First-principles data

DFT (r2SCAN) gives an O atom (neighbours Zn at 2.07 Å (which has 4 O), In at 2.20 Å (5 O), In at 2.29 Å (5 O), In at 2.36 Å (5 O); 2.4 Å from the defect) at an O vacancy holding one H (charge -1; as H on metal; the missing O was bonded to 3 In; nearest metals In at 1.9 Å, In at 2.0 Å, In at 2.2 Å, Zn at 3.0 Å and In at 3.1 Å) in amorphous InGaZnO4 (remark: such values missed their lab check; a learned potential made the glass; it may ionize in a larger cell; metals trap two of the electrons, and in HSE06 such forms are almost never as stable as charge +1) a nuclear quadrupole coupling constant C_Q of ¹⁷O of 4.65 MHz and a quadrupole asymmetry parameter η of 0.53.